rev-vdW-DF2 gives the H penetration TS at CoSi2(110) (Co/Si-terminated) (the most weakly bound atom of an adsorbed layer of 9.9 H atoms/nm² (8 per cell), with the others left on the surface, between its most stable site up to 2.15 Å deep and that 2.15 to 4.3 Å deep) a Δz of H from the topmost clean-surface atoms (positive outward) of -2.57 Å, a H–Co nearest-neighbour distance of 1.63 Å, a H–Si nearest-neighbour distance of 1.68 Å, a distance from H to its nearest H neighbor in the adlayer of 4.24 Å and a Bader charge on H of -0.52 e.
rev-vdW-DF2 gives the transition state for diffusion of H into the Si-terminated MnP-type RhSi(011) surface (axes b < a < c, the most weakly bound atom of an adsorbed layer of 10.1 H atoms/nm² (8 per cell), with the others left on the surface, between its most stable site up to 2.15 Å deep and that 2.15 to 4.3 Å deep) a Δz of H from the topmost clean-surface atoms (positive outward) of -4.12 Å, a H–Rh nearest-neighbour distance of 1.62 Å, a H–Si nearest-neighbour distance of 1.93 Å, a distance from H to its nearest H neighbor in the adlayer of 5.98 Å and a Bader charge on H of -0.10 e.
rev-vdW-DF2 predicts that H in place of one Si atom 5.3 Å below the Si-terminated ZrSi2(021) surface (axes c < a < b, H sits at the side of the vacancy, whose formation is included) has a Δz of H from the topmost clean-surface atoms (positive outward) of -4.66 Å, a H off-centering distance of 1.08 Å, a H–Si nearest-neighbour distance of 1.66 Å, a Bader charge on H of -0.56 e and a largest atomic displacement in the host lattice of 0.10 Å.
rev-vdW-DF2 predicts that substitutional H at the Ta site 1.2 Å below the Si-terminated TaSi2(10-12) surface (H sits at the side of the vacancy, whose formation is included) (remark: metastable, as the impurity lies lower away from the site) has a Δz of H from the topmost clean-surface atoms (positive outward) of -0.07 Å, a H off-centering distance of 1.90 Å, a H–Si nearest-neighbour distance of 1.68 Å, a H–Ta nearest-neighbour distance of 1.95 Å, a Bader charge on H of -0.53 e and a largest atomic displacement in the host lattice of 0.55 Å.
rev-vdW-DF2 predicts that Ti(0001) with one Ti atom 2.2 Å below the surface replaced by H (H sits at the side of the vacancy, whose formation is included) (remark: magnetic, but relaxed without spin; a whole plane shifted sideways, so it may depend on the slab's size; metastable, as a structure with a displaced host atom lies over 1 eV lower) has a Δz of H from the topmost clean-surface atoms (positive outward) of -1.33 Å, a H off-centering distance of 1.15 Å, a H–Ti nearest-neighbour distance of 1.88 Å, a Bader charge on H of -0.69 e and a largest atomic displacement in the host lattice of 0.83 Å.
rev-vdW-DF2 gives substitutional H at the Ni site 4.3 Å below the Al-terminated NiAl(100) surface (H sits at the side of the vacancy, whose formation is included) (remark: run without spin, though it may be magnetic) a Δz of H from the topmost clean-surface atoms (positive outward) of -5.56 Å, a H off-centering distance of 1.26 Å, a H–Ni nearest-neighbour distance of 1.57 Å, a Bader charge on H of -0.65 e and a largest atomic displacement in the host lattice of 0.08 Å.
rev-vdW-DF2 gives substitutional H at the Ru site 4.2 Å below the Al/Ru-terminated RuAl(110) surface (H sits at the side of the vacancy, whose formation is included) a Δz of H from the topmost clean-surface atoms (positive outward) of -3.34 Å, a H off-centering distance of 1.29 Å, a H–Ru nearest-neighbour distance of 1.65 Å, a Bader charge on H of -0.44 e and a largest atomic displacement in the host lattice of 0.05 Å.
rev-vdW-DF2 gives substitutional H on one Sc site 4.8 Å below the Sc-terminated ScSi(010) surface (axes c < a < b, H sits at the side of the vacancy, whose formation is included) a Δz of H from the topmost clean-surface atoms (positive outward) of -3.84 Å, a H off-centering distance of 2.35 Å, a H–Sc nearest-neighbour distance of 2.05 Å, a H–Si nearest-neighbour distance of 2.46 Å, a Bader charge on H of -0.55 e and a largest atomic displacement in the host lattice of 0.10 Å.